* Ta3Si3C5 (space group Cm): PBEsol mean density of states in a window of roughly ±0.4 eV centred on EF 0.185 states/eV per atom
* MoB2 (space group P63/mmc), at 4 GPa: PBE mean density of states in a window of roughly ±0.4 eV centred on EF 0.289 states/eV per atom
* PbSi3C3Sn (space group P3m1), +3% uniaxial strain along [11-20], other dimensions held: LDA (remark: doubtful: the cells may differ in a second way, such as a distortion that only some of them made, so their differences needn't come from the stated change) mean density of states in a window of roughly ±0.4 eV centred on EF 0.215 states/eV per atom
* NbMo7N8 (space group P3m1): revPBE mean density of states in a window of roughly ±0.4 eV centred on EF 0.444 states/eV per atom
* δ-MoN (space group P63mc), sheared by +6.75% between the [0001] and [1-100] axes: PBEsol (remark: doubtful: the cells may differ in a second way, such as a distortion that only some of them made, so their differences needn't come from the stated change) mean density of states in a window of roughly ±0.4 eV centred on EF 0.424 states/eV per atom, ΔE vs. the undeformed cell 42.10 meV per atom, τ 19.70 GPa
* La5Pb3 (space group P63/mcm): PBE mean density of states in a window of roughly ±0.4 eV centred on EF 1.091 states/eV per atom
* Au10SnBi (space group C2), uniaxial [100] strain of +1.6%: PBEsol mean density of states in a window of roughly ±0.4 eV centred on EF 0.310 states/eV per atom
* ordered Sn0.5Ge0.25Si0.25 (space group Pm): revPBE mean density of states in a window of roughly ±0.4 eV centred on EF 0.090 states/eV per atom